DFT results

[SevenNet-0 (machine-learned potential)] Hf3 S2 Se1 Te3, neutral vacancy on the S sublattice in a sheet, 36-atom cell, from the pure elements: formation energy = 3.26 eV
[SevenNet-l3i5 (machine-learned potential)] Co1 Ga2 Mn1 [I4/mmm], neutral vacancy on the Co sublattice, 32-atom cell, from the pure elements (remark: doubtful: it relaxed to a cell whose proportions differ from the given one's by over 8%): formation energy = 0.46 eV
[r²SCAN] Ca3Au2AgIn3 [P31m], neutral Au vacancy, 27-atom cell, from the pure elements: formation energy = 1.69 eV
[GGA-PBEsol] Ca1 La3 Se4 [Pm-3m], neutral Ca-on-Se antisite defect (next to 6 La), 32-atom cell, from the pure elements: formation energy = 6.96 eV
[SevenNet-l3i5 (machine-learned potential)] Al3 Cu1 Ni1 [P3m1], neutral Cu-on-Ni antisite defect, 30-atom cell, from the pure elements: formation energy = 1.33 eV
[GGA-PBEsol] Ga4 Mg5 Zn1 [P4/mmm], neutral vacancy on the Zn sublattice, 40-atom cell, from the pure elements (remark: doubtful): formation energy = 0.25 eV
[GGA-PBEsol] Ge1 O4 U1 [I4_1/a], neutral vacancy on the Ge sublattice, 24-atom cell, from the pure elements: formation energy = -0.05 eV
[rev-vdW-DF2] Al1 In1 Mg1 O4 [Cm], neutral vacancy on the O sublattice (next to 1 Al, 1 In and 2 Mg), 28-atom cell, from the pure elements (remark: doubtful: it includes the strain energy of another functional's geometry): formation energy = 4.76 eV
[GGA-PBEsol] Cd3 Se1 Te3 Zn1 [Pm], neutral vacancy on the Zn sublattice, 32-atom cell, from the pure elements: formation energy = 2.50 eV
[GGA-PBEsol] Cu1 Sb1 Se3 Sn1 [P2_1/m], neutral vacancy on the Sb sublattice, 24-atom cell, from the pure elements: formation energy = 1.04 eV
[vdW-DF-C09] InGa3S4 [R3m], neutral Ga interstitial, 32-atom cell, from the pure elements (remark: doubtful: it includes the strain energy of another functional's geometry): formation energy = 1.57 eV
[r2SCAN+rVV10+SOC] Au1 Cs1 Se2 Te1 [C2/c], neutral Au-on-Te antisite defect, 30-atom cell, from the pure elements (remark: doubtful: it includes the strain energy of another functional's geometry): formation energy = 0.86 eV
[GGA-PBEsol] As1 Ga6 Sb5 [C2], neutral F in an interstitial position, 36-atom cell, from the pure elements: formation energy = -2.07 eV
[MS-B86bl] Al1 La2 O1 Sr1 [P4/mmm], neutral vacancy on the La sublattice, 30-atom cell, from the pure elements (remark: doubtful: it includes the strain energy of another functional's geometry): formation energy = 0.83 eV
[r²SCAN] Ga6 Pt1 Sr1 [P4/mmm], neutral H in an interstitial position, 32-atom cell, from the pure elements: formation energy = 0.52 eV
[r²SCAN] InGa6As6Sb [Cm], neutral Ga vacancy (site 3 of 6), 42-atom cell, from the pure elements (remark: doubtful): formation energy = 3.67 eV